Relaxed structures from a DFT study of Ti on Si's site near the interface of pseudomorphic Si0.75Ge0.25 on Si(001)

They can include metastable forms and reference structures, such as a clean host or a free molecule. Learned potentials proposed many of the starting structures, and made any amorphous part.

A periodic cell (Ge30Si209Ti, charge +1, net moment 1 μB), relaxed in r2SCAN:
240
Lattice="12.174 0 0 0 12.174 0 0 0 32.9198" pbc="T T T"
Si 7.912 0.601 0.691
Si 11.56 1.856 0.696
Si 3.035 3.035 0.714
Si 6.677 4.288 0.694
Ge 10.34 5.476 0.716
Si 1.826 6.686 0.711
Si 5.465 7.927 0.71
Ge 9.117 9.135 0.715
Ge 0.625 10.31 0.693
Si 4.266 11.567 0.719
Ge 0.013 0.031 2.09
Si 3.66 1.221 2.084
Ge 7.31 2.449 2.086
Si 10.968 3.639 2.108
Si 2.407 4.857 2.065
Si 6.106 6.114 2.06
Si 9.751 7.314 2.121
Si 1.23 8.486 2.11
Si 4.858 9.743 2.091
Si 8.473 10.983 2.089
Ge 4.253 5.501 3.442
Si 7.916 6.715 3.441
Si 1.868 0.613 3.469
Si 5.474 1.802 3.464
Si 9.167 3.034 3.478
Si 0.607 4.279 3.462
Si 11.585 7.899 3.477
Si 3.044 9.139 3.468
Si 6.675 10.358 3.463
Ge 10.311 11.572 3.497
Si 6.096 0.011 4.843
Si 3.619 7.327 4.845
Si 7.304 8.527 4.795
Si 10.98 9.718 4.831
Si 2.473 10.98 4.829
Si 9.728 1.251 4.895
Ge 1.218 2.441 4.869
Ge 4.877 3.635 4.879
Ge 8.539 4.886 4.855
Si 0.012 6.086 4.858
Si 7.9 0.648 6.225
Si 1.834 6.69 6.227
Ge 5.493 7.892 6.205
Ge 9.148 9.089 6.205
Ge 0.63 10.372 6.225
Si 4.272 11.62 6.204
Si 11.548 1.83 6.269
Si 3.041 3.055 6.284
Si 6.719 4.26 6.263
Si 10.394 5.471 6.251
Si 0.013 0.035 7.645
Si 3.669 1.234 7.622
Si 7.319 2.451 7.623
Si 10.975 3.659 7.635
Si 2.442 4.887 7.625
Si 6.097 6.067 7.625
Si 9.737 7.26 7.619
Si 1.223 8.509 7.587
Ge 4.897 9.795 7.604
Ge 8.554 10.989 7.618
Si 1.85 0.635 8.991
Si 5.493 1.863 8.979
Si 9.15 3.039 8.993
Si 0.63 4.274 9
Si 4.281 5.458 8.982
Si 7.926 6.657 8.977
Ge 11.573 7.922 9.004
Ge 3.025 9.152 9.002
Si 6.733 10.362 9.004
Si 10.395 11.585 9.029
Ge 6.137 0.039 10.376
Si 9.752 1.229 10.373
Si 1.27 2.463 10.358
Si 4.891 3.665 10.373
Si 8.521 4.854 10.352
Si 0.046 6.086 10.386
Ge 3.68 7.28 10.409
Ge 7.34 8.514 10.381
Si 10.971 9.77 10.413
Si 2.399 10.996 10.378
Si 3.069 3.075 11.742
Si 6.725 4.257 11.736
Ge 10.35 5.522 11.745
Si 7.974 0.638 11.788
Ge 11.613 1.815 11.752
Si 1.832 6.683 11.791
Si 5.526 7.88 11.791
Si 9.166 9.166 11.789
Si 0.628 10.352 11.768
Ge 4.248 11.587 11.761
Si 3.645 1.273 13.124
Si 7.346 2.466 13.129
Si 2.475 4.878 13.147
Si 6.147 6.063 13.134
Si 1.264 8.537 13.124
Ge 10.985 3.682 13.195
Si 9.733 7.35 13.161
Ge 4.907 9.721 13.182
Si 8.548 10.982 13.155
Si 0.029 12.15 13.159
Si 1.861 0.614 14.479
Ge 5.503 1.832 14.522
Si 9.117 3.088 14.545
Si 0.686 4.278 14.543
Si 4.327 5.458 14.486
Si 7.936 6.709 14.531
Ge 11.597 7.97 14.535
Si 3.046 9.112 14.544
Si 10.372 11.576 14.517
Si 6.76 10.36 14.557
Si 3.759 7.283 15.84
Si 2.488 10.996 15.844
Ge 9.728 1.235 15.916
Ge 1.246 2.423 15.926
Si 4.898 3.679 15.921
Si 8.541 4.907 15.92
Si 7.354 8.53 15.914
Si 10.987 9.816 15.944
Si 6.101 12.154 15.923
Ge 0.079 6.106 15.977
Si 0.661 10.578 17.223
Si 7.89 0.601 17.305
Si 11.55 1.882 17.316
Si 3.114 2.996 17.298
Si 6.721 4.276 17.283
Si 10.353 5.506 17.318
Si 2.091 6.571 17.283
Si 5.521 7.919 17.267
Si 9.166 9.152 17.297
Si 4.278 11.529 17.27
Ti 0.696 8.338 18.235
Si 3.666 1.167 18.647
Si 7.295 2.439 18.649
Si 6.092 6.09 18.645
Si 4.767 9.682 18.641
Si 12.135 0.078 18.679
Si 10.938 3.687 18.673
Si 2.487 4.772 18.688
Si 9.763 7.335 18.689
Si 8.476 10.946 18.66
Si 2.775 9.021 19.8
Si 1.823 0.599 20.017
Si 5.474 1.812 20.013
Si 9.116 3.042 20.021
Si 0.608 4.254 20.021
Si 4.28 5.47 20.032
Si 7.91 6.703 20.02
Si 6.622 10.317 19.99
Si 10.311 11.56 20.014
Si 11.505 7.896 20.223
Si 3.572 7.332 21.296
Si 2.389 10.87 21.287
Si 9.713 1.212 21.38
Si 1.207 2.424 21.379
Si 4.864 3.636 21.381
Si 8.504 4.867 21.378
Si 12.154 6.026 21.443
Si 7.263 8.522 21.372
Si 10.887 9.778 21.442
Si 6.059 12.151 21.365
Si 7.883 0.594 22.733
Si 11.548 1.814 22.736
Si 3.031 3.038 22.736
Si 6.681 4.253 22.74
Si 1.823 6.686 22.74
Si 5.41 7.907 22.69
Si 0.595 10.349 22.732
Si 4.205 11.526 22.682
Si 10.315 5.441 22.771
Si 9.065 9.139 22.767
Si 3.622 1.188 24.066
Si 7.283 2.422 24.095
Si 10.929 3.622 24.119
Si 2.42 4.862 24.1
Si 6.045 6.092 24.071
Si 9.711 7.299 24.096
Si 1.192 8.516 24.09
Si 4.836 9.731 24.072
Si 8.479 10.963 24.122
Si 12.156 12.168 24.099
Si 5.448 1.806 25.437
Si 7.878 6.69 25.442
Si 3.021 9.127 25.446
Si 1.809 0.607 25.453
Si 9.104 3.019 25.469
Si 0.592 4.255 25.457
Si 4.245 5.471 25.455
Si 11.543 7.908 25.453
Si 6.651 10.343 25.458
Si 10.328 11.56 25.459
Si 9.719 1.205 26.831
Si 1.203 2.433 26.817
Si 4.85 3.638 26.803
Si 8.492 4.863 26.807
Si 12.152 6.084 26.814
Si 3.632 7.303 26.807
Si 7.28 8.517 26.809
Si 10.938 9.735 26.816
Si 2.417 10.954 26.811
Si 6.055 12.17 26.817
Si 7.888 0.598 28.178
Si 11.553 1.825 28.179
Si 3.032 3.042 28.175
Si 6.674 4.248 28.171
Si 10.324 5.471 28.168
Si 1.811 6.696 28.17
Si 5.46 7.906 28.169
Si 9.11 9.127 28.171
Si 0.595 10.346 28.172
Si 4.237 11.564 28.18
Si 12.167 0 29.535
Si 3.637 1.222 29.541
Si 7.285 2.428 29.538
Si 10.941 3.654 29.539
Si 2.424 4.874 29.531
Si 6.063 6.079 29.528
Si 9.718 7.3 29.527
Si 1.208 8.524 29.532
Si 4.858 9.734 29.528
Si 8.504 10.954 29.538
Si 1.817 0.61 30.901
Si 5.464 1.826 30.907
Si 9.115 3.038 30.895
Si 0.605 4.265 30.892
Si 4.246 5.479 30.902
Si 7.891 6.693 30.884
Si 11.552 7.907 30.88
Si 3.043 9.124 30.893
Si 6.679 10.346 30.894
Si 10.34 11.571 30.888
Si 8.488 4.868 32.241
Si 0.011 6.1 32.248
Si 7.267 8.514 32.246
Si 10.945 9.737 32.224
Si 2.466 10.963 32.245
Si 9.736 1.22 32.262
Si 1.212 2.442 32.259
Si 4.85 3.656 32.268
Si 3.643 7.306 32.27
Si 6.08 12.172 32.263

A periodic cell (Ge30Si209Ti, charge -1, net moment 1 μB), relaxed in r2SCAN:
240
Lattice="12.174 0 0 0 12.174 0 0 0 32.9198" pbc="T T T"
Si 7.907 0.605 0.692
Si 11.554 1.859 0.698
Si 3.028 3.039 0.715
Si 6.672 4.293 0.696
Ge 10.335 5.48 0.718
Si 1.821 6.691 0.714
Si 5.462 7.931 0.712
Ge 9.113 9.14 0.718
Ge 0.62 10.314 0.695
Si 4.262 11.571 0.72
Ge 0.01 0.033 2.095
Si 3.657 1.224 2.087
Ge 7.307 2.451 2.09
Si 10.965 3.64 2.112
Si 2.404 4.859 2.069
Si 6.104 6.117 2.064
Si 9.748 7.317 2.126
Si 1.228 8.488 2.115
Si 4.856 9.747 2.095
Si 8.471 10.986 2.095
Ge 4.248 5.505 3.449
Si 7.911 6.721 3.449
Si 1.863 0.617 3.476
Si 5.469 1.806 3.471
Si 9.161 3.039 3.486
Si 0.601 4.283 3.468
Si 11.579 7.904 3.484
Si 3.04 9.144 3.476
Si 6.671 10.362 3.472
Ge 10.306 11.577 3.506
Si 7.303 8.53 4.806
Si 10.978 9.721 4.841
Si 2.471 10.984 4.838
Si 6.093 0.014 4.853
Si 9.724 1.255 4.905
Ge 1.215 2.444 4.878
Ge 4.875 3.636 4.888
Ge 8.537 4.889 4.865
Si 0.009 6.088 4.866
Si 3.619 7.33 4.853
Si 7.894 0.653 6.24
Si 1.829 6.694 6.236
Ge 5.488 7.896 6.221
Ge 9.144 9.097 6.223
Ge 0.626 10.378 6.237
Si 4.269 11.624 6.217
Si 11.542 1.837 6.282
Si 3.037 3.059 6.294
Si 6.714 4.265 6.277
Si 10.389 5.478 6.263
Si 3.665 1.237 7.634
Si 7.314 2.454 7.639
Si 2.442 4.89 7.634
Si 6.095 6.067 7.643
Si 9.735 7.263 7.635
Si 1.221 8.511 7.598
Ge 4.898 9.798 7.619
Ge 8.555 10.996 7.639
Si 0.011 0.041 7.658
Si 10.972 3.665 7.65
Si 1.845 0.642 9.008
Si 5.485 1.868 8.997
Si 9.143 3.048 9.013
Si 0.629 4.28 9.014
Si 4.274 5.46 9.002
Si 7.922 6.663 8.996
Ge 11.57 7.928 9.019
Ge 3.02 9.156 9.016
Si 6.729 10.366 9.025
Si 10.395 11.6 9.053
Ge 6.132 0.042 10.393
Si 9.76 1.247 10.401
Si 1.268 2.47 10.376
Si 4.879 3.662 10.398
Si 8.516 4.86 10.377
Si 0.05 6.09 10.4
Ge 3.677 7.283 10.425
Ge 7.341 8.516 10.405
Si 10.973 9.776 10.429
Si 2.396 10.999 10.391
Si 7.971 0.645 11.799
Ge 11.618 1.847 11.793
Si 3.056 3.072 11.778
Si 6.71 4.267 11.76
Ge 10.355 5.527 11.762
Si 1.828 6.694 11.814
Si 5.518 7.884 11.812
Si 9.169 9.17 11.81
Si 0.627 10.356 11.788
Ge 4.24 11.587 11.781
Si 7.343 2.469 13.14
Si 3.627 1.255 13.158
Si 2.468 4.886 13.173
Si 6.129 6.068 13.165
Si 9.759 7.351 13.179
Si 1.261 8.543 13.155
Ge 4.892 9.718 13.205
Si 8.546 10.99 13.167
Si 0.023 12.155 13.173
Ge 11.014 3.723 13.253
Si 1.841 0.581 14.52
Ge 5.497 1.828 14.536
Si 4.299 5.473 14.526
Si 7.95 6.704 14.521
Si 10.37 11.569 14.53
Si 9.115 3.101 14.551
Si 0.701 4.378 14.633
Ge 11.603 7.98 14.584
Si 3.04 9.108 14.585
Si 6.753 10.362 14.56
Ge 9.712 1.232 15.907
Ge 1.263 2.442 15.907
Si 4.9 3.676 15.93
Si 8.563 4.915 15.926
Si 3.717 7.275 15.911
Si 7.379 8.523 15.887
Si 2.411 10.951 15.92
Si 6.08 12.143 15.936
Si 10.99 9.829 15.973
Ge 0.173 6.23 16.135
Si 5.559 7.901 17.217
Si 7.879 0.589 17.306
Si 11.546 1.92 17.272
Si 3.104 3.017 17.308
Si 6.733 4.277 17.281
Si 10.371 5.532 17.325
Si 9.162 9.135 17.283
Si 4.248 11.503 17.274
Si 0.653 10.306 17.356
Si 2.109 6.867 17.573
Si 12.1 0.095 18.587
Si 3.648 1.159 18.644
Si 7.296 2.43 18.643
Si 6.09 6.084 18.637
Si 4.725 9.603 18.59
Si 8.448 10.915 18.647
Si 10.948 3.698 18.675
Si 2.492 4.827 18.662
Si 9.759 7.341 18.693
Si 2.646 8.621 19.362
Ti 0.727 10.186 19.863
Si 1.792 0.616 20.018
Si 5.471 1.791 19.999
Si 9.121 3.03 20.01
Si 0.622 4.289 20.009
Si 4.296 5.408 20.027
Si 7.91 6.691 19.996
Si 11.639 7.941 19.96
Si 6.571 10.274 19.965
Si 10.297 11.546 19.986
Si 3.55 7.298 21.192
Si 12.147 6.119 21.346
Si 7.25 8.501 21.348
Si 6.074 12.13 21.335
Si 9.729 1.198 21.369
Si 1.188 2.446 21.358
Si 4.881 3.599 21.379
Si 8.505 4.862 21.363
Si 10.873 9.669 21.408
Si 2.462 10.926 21.384
Si 5.368 7.91 22.627
Si 7.886 0.592 22.713
Si 11.544 1.829 22.728
Si 3.023 3.04 22.717
Si 6.684 4.25 22.731
Si 10.336 5.475 22.707
Si 1.816 6.692 22.682
Si 0.579 10.366 22.75
Si 4.259 11.573 22.727
Si 9.041 9.136 22.753
Si 6.023 6.106 24.034
Si 12.128 0.006 24.094
Si 3.617 1.219 24.083
Si 7.284 2.422 24.083
Si 10.928 3.655 24.084
Si 2.409 4.878 24.065
Si 9.712 7.296 24.072
Si 1.196 8.51 24.058
Si 4.831 9.716 24.057
Si 8.477 10.967 24.109
Si 1.794 0.605 25.444
Si 5.451 1.822 25.441
Si 9.107 3.033 25.446
Si 0.588 4.263 25.434
Si 4.232 5.478 25.431
Si 7.863 6.699 25.41
Si 11.543 7.912 25.429
Si 3.01 9.127 25.431
Si 6.645 10.341 25.442
Si 10.312 11.57 25.46
Si 9.713 1.22 26.823
Si 1.195 2.44 26.803
Si 4.847 3.655 26.796
Si 8.483 4.873 26.785
Si 12.149 6.088 26.799
Si 3.628 7.305 26.795
Si 7.279 8.517 26.795
Si 10.937 9.735 26.801
Si 2.411 10.954 26.801
Si 6.05 12.17 26.806
Si 7.88 0.606 28.169
Si 11.548 1.832 28.173
Si 3.025 3.048 28.163
Si 6.669 4.26 28.163
Si 10.316 5.477 28.151
Si 1.805 6.7 28.161
Si 5.455 7.909 28.157
Si 9.107 9.13 28.159
Si 0.589 10.348 28.164
Si 4.23 11.568 28.172
Si 12.163 0.003 29.527
Si 3.632 1.226 29.533
Si 7.278 2.435 29.531
Si 10.934 3.661 29.531
Si 2.42 4.877 29.524
Si 6.061 6.087 29.525
Si 9.715 7.302 29.519
Si 1.204 8.526 29.527
Si 4.855 9.736 29.52
Si 8.503 10.958 29.528
Si 1.812 0.614 30.897
Si 5.457 1.832 30.903
Si 9.108 3.042 30.891
Si 0.598 4.271 30.888
Si 4.24 5.484 30.898
Si 7.887 6.699 30.882
Si 11.547 7.91 30.876
Si 3.038 9.128 30.89
Si 6.676 10.351 30.888
Si 10.336 11.575 30.884
Si 8.484 4.871 32.24
Si 0.008 6.103 32.248
Si 7.266 8.519 32.245
Si 10.943 9.739 32.222
Si 2.463 10.966 32.244
Si 6.077 0.002 32.26
Si 9.732 1.222 32.26
Si 1.207 2.445 32.256
Si 4.846 3.66 32.267
Si 3.64 7.309 32.27

A periodic cell (Ge30Si209Ti, charge -1, net moment 1 μB), relaxed in r2SCAN:
240
Lattice="12.174 0 0 0 12.174 0 0 0 32.9198" pbc="T T T"
Si 7.919 0.603 0.694
Si 11.569 1.858 0.698
Si 3.043 3.037 0.716
Si 6.684 4.292 0.695
Ge 10.346 5.48 0.72
Si 1.833 6.69 0.714
Si 5.473 7.931 0.712
Ge 9.125 9.14 0.72
Ge 0.634 10.314 0.696
Si 4.274 11.571 0.72
Ge 0.012 0.028 2.096
Si 3.66 1.219 2.088
Ge 7.309 2.447 2.091
Si 10.968 3.636 2.113
Si 2.407 4.854 2.069
Si 6.105 6.112 2.064
Si 9.749 7.312 2.128
Si 1.229 8.484 2.115
Si 4.856 9.742 2.095
Si 8.472 10.981 2.098
Ge 4.247 5.499 3.45
Si 7.908 6.712 3.45
Si 1.862 0.613 3.476
Si 5.468 1.8 3.472
Si 9.16 3.032 3.487
Si 0.6 4.279 3.469
Si 11.578 7.897 3.486
Si 3.038 9.137 3.475
Si 6.668 10.353 3.473
Ge 10.305 11.57 3.507
Si 7.287 8.515 4.807
Si 10.965 9.71 4.842
Si 2.459 10.974 4.835
Si 6.082 0.003 4.852
Si 9.713 1.245 4.905
Ge 1.203 2.436 4.879
Ge 4.863 3.626 4.889
Ge 8.524 4.878 4.867
Si 12.171 6.079 4.869
Si 3.606 7.319 4.854
Si 7.879 0.639 6.239
Si 1.814 6.683 6.239
Ge 5.47 7.88 6.225
Ge 9.125 9.081 6.22
Ge 0.611 10.367 6.235
Si 4.253 11.613 6.214
Si 11.526 1.827 6.282
Si 3.021 3.049 6.296
Si 6.698 4.251 6.28
Si 10.372 5.466 6.268
Si 3.641 1.222 7.632
Si 7.291 2.435 7.64
Si 2.416 4.875 7.64
Si 6.063 6.045 7.649
Si 9.705 7.248 7.638
Si 1.195 8.497 7.599
Ge 4.867 9.783 7.617
Ge 8.522 10.973 7.635
Si 12.159 0.026 7.654
Si 10.947 3.649 7.654
Si 1.817 0.626 9.004
Si 5.458 1.848 8.997
Si 9.116 3.028 9.014
Si 0.601 4.264 9.02
Si 4.241 5.433 9.018
Si 7.884 6.649 8.999
Ge 11.54 7.913 9.019
Ge 2.99 9.141 9.018
Si 6.691 10.353 9.024
Si 10.363 11.572 9.039
Ge 6.084 0.022 10.399
Si 9.719 1.208 10.386
Si 1.236 2.447 10.377
Si 4.838 3.623 10.414
Si 8.469 4.839 10.372
Si 0.006 6.073 10.403
Ge 3.637 7.264 10.428
Ge 7.285 8.502 10.406
Si 10.934 9.757 10.428
Si 2.352 10.982 10.391
Si 7.926 0.628 11.794
Ge 11.578 1.791 11.767
Si 3.016 3.018 11.804
Si 6.665 4.25 11.766
Ge 10.299 5.509 11.755
Si 1.788 6.671 11.814
Si 5.463 7.875 11.827
Si 9.115 9.16 11.797
Si 0.586 10.332 11.792
Ge 4.185 11.569 11.79
Si 7.298 2.449 13.14
Si 3.553 1.192 13.219
Ge 10.939 3.656 13.191
Si 2.431 4.854 13.16
Si 6.073 6.054 13.172
Si 9.681 7.34 13.163
Si 1.211 8.515 13.158
Ge 4.814 9.708 13.224
Si 8.492 10.975 13.16
Si 12.161 12.124 13.186
Ge 5.452 1.812 14.538
Si 9.07 3.082 14.549
Si 0.632 4.264 14.529
Si 4.242 5.474 14.54
Si 7.88 6.707 14.537
Ge 11.526 7.955 14.546
Si 6.684 10.365 14.546
Si 10.315 11.569 14.516
Si 1.774 0.47 14.624
Si 2.965 9.08 14.626
Ge 9.688 1.232 15.92
Ge 1.192 2.403 15.909
Si 4.874 3.679 15.92
Si 8.513 4.906 15.921
Si 7.245 8.532 15.889
Si 10.882 9.803 15.931
Si 6.029 12.136 15.941
Ge 0.039 6.078 15.952
Si 3.61 7.248 15.956
Si 2.276 10.803 16.097
Si 9.051 9.156 17.233
Si 7.839 0.601 17.306
Si 11.527 1.867 17.324
Si 3.083 2.971 17.26
Si 6.695 4.291 17.282
Si 10.326 5.526 17.297
Si 5.447 7.922 17.272
Si 4.2 11.497 17.301
Si 1.815 6.773 17.396
Si 0.376 10.19 17.537
Si 7.292 2.46 18.643
Si 2.506 4.778 18.6
Si 6.145 6.136 18.639
Si 9.882 7.444 18.596
Si 8.503 10.969 18.647
Si 12.121 0.038 18.654
Si 3.653 1.174 18.659
Si 10.954 3.711 18.66
Si 4.836 9.708 18.688
Si 11.978 8.419 19.358
Ti 1.72 6.857 19.885
Si 1.808 0.593 20.004
Si 5.472 1.844 20.007
Si 9.124 3.081 20.002
Si 0.635 4.264 20.026
Si 4.307 5.504 19.996
Si 8.025 6.778 19.961
Si 2.959 9.106 19.96
Si 6.681 10.361 19.999
Si 10.311 11.638 20.02
Si 11.055 9.747 21.185
Si 8.523 4.921 21.333
Si 7.345 8.55 21.347
Si 2.455 10.935 21.344
Si 6.093 0.017 21.364
Si 9.719 1.271 21.376
Si 1.237 2.431 21.36
Si 4.869 3.675 21.372
Si 12.137 6.133 21.388
Si 3.73 7.382 21.42
Si 9.232 9.143 22.623
Si 7.917 0.624 22.73
Si 11.574 1.839 22.717
Si 3.052 3.051 22.732
Si 6.714 4.283 22.713
Si 10.337 5.481 22.727
Si 0.609 10.363 22.679
Si 4.262 11.58 22.708
Si 1.844 6.692 22.758
Si 5.561 7.919 22.758
Si 8.577 10.945 24.035
Si 0.014 0.002 24.065
Si 3.67 1.225 24.085
Si 7.317 2.453 24.082
Si 10.98 3.661 24.084
Si 2.468 4.874 24.097
Si 6.122 6.084 24.109
Si 9.767 7.339 24.057
Si 1.227 8.549 24.061
Si 4.887 9.759 24.074
Si 1.835 0.621 25.435
Si 5.492 1.845 25.444
Si 9.147 3.056 25.443
Si 0.627 4.279 25.447
Si 7.954 6.711 25.443
Si 11.586 7.931 25.434
Si 3.055 9.146 25.43
Si 6.737 10.353 25.411
Si 10.367 11.577 25.434
Si 4.286 5.486 25.459
Si 6.113 0.004 26.785
Si 9.752 1.226 26.802
Si 1.23 2.446 26.804
Si 4.886 3.66 26.817
Si 8.544 4.88 26.808
Si 0.012 6.105 26.805
Si 3.662 7.322 26.798
Si 7.324 8.535 26.796
Si 10.971 9.752 26.801
Si 2.449 10.971 26.798
Si 7.923 0.618 28.163
Si 11.578 1.838 28.167
Si 3.055 3.054 28.17
Si 6.712 4.272 28.17
Si 10.364 5.485 28.171
Si 1.839 6.711 28.165
Si 5.492 7.924 28.154
Si 9.144 9.145 28.165
Si 0.624 10.359 28.162
Si 4.28 11.576 28.154
Si 0.015 0.009 29.525
Si 3.667 1.226 29.527
Si 7.312 2.441 29.531
Si 10.968 3.66 29.539
Si 2.444 4.883 29.527
Si 6.089 6.098 29.525
Si 9.743 7.312 29.524
Si 1.23 8.535 29.528
Si 4.883 9.747 29.517
Si 8.531 10.969 29.53
Si 1.84 0.615 30.891
Si 5.484 1.836 30.901
Si 9.134 3.046 30.895
Si 0.625 4.271 30.895
Si 4.264 5.489 30.897
Si 7.911 6.706 30.885
Si 11.572 7.916 30.879
Si 3.064 9.135 30.887
Si 6.7 10.358 30.888
Si 10.361 11.581 30.887
Si 8.499 4.873 32.241
Si 0.023 6.103 32.249
Si 7.28 8.523 32.246
Si 10.958 9.742 32.226
Si 2.479 10.967 32.243
Si 6.092 0.004 32.261
Si 9.749 1.224 32.264
Si 1.228 2.442 32.257
Si 4.863 3.661 32.265
Si 3.655 7.312 32.268
